Calculated properties

According to r²SCAN, the (0 1 1) MgTeO$_{4}$ surface in P2$_{1}$/c has an ionisation energy of 8.01 eV.